DFT results

- TlPbMnBr5 (C2/c): r2SCAN+U+rVV10 nearest neighbours (Mn–Br) 2.51 Å, nearest neighbours (Pb–Br) 2.92 Å, nearest neighbours (Tl–Br) 3.18 Å
- rhombohedral Mg2Zn15Al2 (#166): r²SCAN nearest neighbours (Zn–Zn) 2.52 Å, nearest neighbours (Al–Al) 2.60 Å, nearest neighbours (Mg–Zn) 3.00 Å
- La2MnPt4Ga3 (P-4m2): r²SCAN nearest neighbours (Pt–Ga) 2.53 Å, nearest neighbours (Mn–Pt) 2.60 Å, nearest neighbours (La–Pt) 3.22 Å
- tetragonal Rb2MnI2Cl4 (#139): r2SCAN+U+rVV10 nearest neighbours (Mn–Cl) 2.28 Å, nearest neighbours (Mn–I) 2.93 Å, nearest neighbours (Rb–Cl) 3.60 Å